CsErS2 [R-3m, rhombohedral] / r²SCAN+rVV10 / formation energy: -2.17 eV/atom
Sr2IrAu [Fm-3m] / DFT (PBE) / formation energy: -0.31 eV/atom
ScGeO2N [P6_3/mmc, hexagonal] / HSE06 hybrid DFT / formation energy: -2.07 eV/atom
TlCoS2 [R-3m, rhombohedral] / r²SCAN+rVV10 / formation energy: -0.38 eV/atom
AgGeCl3 [R3, rhombohedral] / r²SCAN+rVV10 / formation energy: -0.79 eV/atom
BaGe2Cl6 [C2/m, monoclinic] / vdW-DF-cx / formation energy: -1.51 eV/atom
Pd2CuAg5 [I4mm, tetragonal], treated as non-magnetic / r2SCAN meta-GGA / formation energy: -0.04 eV/atom
BaAu2 [P6/mmm] / DFT (PBE) / formation energy: -0.76 eV/atom
RhAl3 [P63/mmc] / r2SCAN meta-GGA / formation energy: -0.69 eV/atom
LuPt2Si2 [C2/m, monoclinic] / DFT (PBEsol) / formation energy: -1.03 eV/atom
BaGa2H2 [P-3m1, trigonal] / r²SCAN+rVV10 / formation energy: -0.57 eV/atom
BeScAlO4 [Pnma, orthorhombic] / r2SCAN meta-GGA / formation energy: -3.42 eV/atom